Computed values

Compound & Space group & System & Theory & Remark & Classical electron-capture energy barrier from the crossing of the configuration-coordinate curves, initial charge -2 [eV] & Electron capture barrier from Marcus theory (initial charge state -2) [eV] \\
\hline
monoclinic HfO2 & P21/c & Sr on Hf's site next to interstitial H, net spin 1 μB at charge -2 and 0 μB at charge -3 & HSE06 & one charge is never the lowest (negative U); the pair isn't bound at some charges; one vibration describes it poorly; such barriers missed their lab check, and real ones can be far lower & 0.06 & 0.12 \\